Simulation summary

| Compound | Symmetry | Functional | Interband ε2 (0.5 eV) | Interband ε2 (0.75 eV) | Interband ε2 (1 eV) | Interband ε2 (1.25 eV) | Interband ε2 (1.5 eV) | Interband ε2 (2 eV) |
|---|---|---|---|---|---|---|---|---|
| Sn₃MgCa₄ | I4/mcm | r2SCAN meta-GGA | 25 | 9.3 | 2.9 | 3.7 | 11 | 18 |
| AlGaAu₂La | I4̄m2 | r2SCAN meta-GGA | 45 | 31 | 23 | 25 | 19 | 19 |